Calculated properties

Compound; Symmetry; System; Theory; Remark; Result
Cd2 Cu1 In1 Se4; I-42m; -; MS0; -; heat of formation -0.51 eV atom⁻¹
Ir1 Ni1 Pd4; Amm2; ε_biax = +1.5% in the (001) plane; DFT-r2SCAN; -; theoretical bandgap 0.00 eV
ordered Mg0.5Cd0.5Se; R-3m; -; DFT-r2SCAN; -; energy relative to the P-6m2 phase -15.43 meV/atom
Au1 Ba1 O2; Cmmm; -; GAM; -; "density of states N(E) averaged over approximately EF ± 0.2 eV 0.599 states/eV per atom; Hill-averaged shear modulus GH 23.92 GPa; Young's modulus E in the Hill approximation 64.15 GPa; ν_VRH 0.341; longitudinal wave velocity of the polycrystalline aggregate 3.523 km s⁻¹; S-wave velocity of the polycrystalline material 1.731 km s⁻¹"
Ba2 S2 Se2 Si1; P21/m; -; SevenNet-l3i5 (machine-learned potential); -; V/N 29.7 Å3/atom
PtGe (platinum monogermanide); P63/mmc; in the unit cell of NiGe; DFT-r2SCAN; -; density of states N(E) averaged over approximately EF ± 0.2 eV 0.253 states/eV per atom
Al7 Nb2 Ni2 Ta1; Cm; 8 GPa; SevenNet-l3i5 (machine-learned potential); -; V/N 14.3 Å3/atom
Co1 Mo1 Ru3 Ti3; P4mm; -; DFT (LDA); -; "density of states N(E) averaged over approximately EF ± 0.2 eV 0.749 states/eV per atom; spin polarization around the Fermi energy -11.75 %; maximum site-projected spin moment 0.879 μ_B"
Zr2NbSi2; P4/mbm; -3.6% uniaxial strain along [110]; PBEsol+DMFT; -; "maximum long-time d-shell magnetic moment in the paramagnetic phase 0.102 μ_B; largest instantaneous d-shell moment m_inst 1.742 μ_B; quasiparticle mass renormalisation 1.053"
GePb8C; R3m; -; MS2; -; theoretical bandgap 0.00 eV
Hf2 Nb1 S8 Zr1; P3m1; -; r²SCAN+D3(BJ); -; V/N 21.6 Å3/atom
C6H2I2N2O; P212121; -; rVV10; -; theoretical minimum direct band gap 1.430 eV
Co3 Cu4 Pt1; P2/m; -; EAM (force field); -; lowest optical phonon frequency at Γ (imaginary shown as negative) 82.80 cm⁻¹
Au1 La2 Li1 O2 Te2; P-4m2; in the unit cell of LiLa2AuO2Se2; evGW0@r²SCAN; -; theoretical minimum direct band gap 2.723 eV
Li4Hf2Se5S; Pm; -; PET-OMat-S (machine-learned potential); -; lowest optical phonon frequency at Γ (imaginary shown as negative) 39.58 cm⁻¹
Ga2 In2 P1 Sb3; R-3m; -; DFT (LDA); -; V/N 22.9 Å3/atom
Cu1 Ir7; Fm-3m; ε_biax = -1% in the (001) plane; DFT-r2SCAN; -; V/N 13.8 Å3/atom
Ba1 Ca3 O6 Sr2; C2; -; DFT-r2SCAN; -; harmonic mean of the directional hole effective masses 2.466 m₀
F6 N1 O2 P1; C2/m; 2 GPa; QSGW; -; theoretical minimum direct band gap 11.48 eV
Mn1 Nd2 O4; I4/mmm; -; DFT-HSE06; -; maximum site-projected spin moment 2.880 μ_B
CdSnMg2Te4; I-4; -; DFT-HSE06; doubtful: it includes the strain energy of another functional's geometry; heat of formation -0.63 eV atom⁻¹
As2 S1 Se3 Sr1; P1; P1 ordered phase, 36% dissimilar pairs; TASK; -; theoretical bandgap 1.83 eV
Li2BaGeSTeSe2; Cm; -; DFT-PBEsol; -; electron effective mass 0.36 m₀
Fe1 Se5 Te1 V2; Cm; in the unit cell of FeV2TeS5; r²SCAN+rVV10; -; net spin moment 0.27 μ_B/atom
C1 N1 V1 W1; P3m1; -; DFT-r2SCAN; -; V/N 9.7 Å3/atom
Co6Cu2AgAl6; Fmmm; -; PBEsol+DMFT; -; "maximum long-time d-shell magnetic moment in the paramagnetic phase 0.554 μ_B; largest instantaneous d-shell moment m_inst 1.463 μ_B; quasiparticle mass renormalisation 2.063"
Co1 Nb2 Zn1; P4/mmm; -; DFT-HSE06; -; V/N 14.9 Å3/atom
V2PdAu; P4/mmm; -; DFT-HSE06; -; V/N 14.3 Å3/atom
CsAu2Br3; Cmcm; -; SevenNet-0 (machine-learned potential); "doubtful: it relaxed to a cell whose proportions differ from the given one's by over 8%; without LO-TO splitting"; maximum zone-center phonon frequency (no LO-TO splitting) 213 cm⁻¹
F4 Ge1 Mn1; R-3m; -; r²SCAN-L; doubtful: it includes the strain energy of another functional's geometry; heat of formation -2.22 eV atom⁻¹
Pd4 Rh1 Sc5; P4/mmm; ε_biax = +2% in the (100) plane; DFT-PBEsol; -; "density of states N(E) averaged over approximately EF ± 0.2 eV 0.661 states/eV per atom; mean biaxial stress (tension positive) 3.578 GPa"
Al3 As6 Ga4 Sb1; R3m; -; SevenNet-l3i5+D3(BJ) (machine-learned potential); -; incompressibility 64 GPa